Computed values

Calculations on the gas-phase dissociation Te(iPr)Cl⁻ → TeCl⁻ + iPr with ωB97M-V//ωB97X-D3(BJ) (remark: not checked against measurements) yield an energy of dissociation at 0 K of 1.28 eV.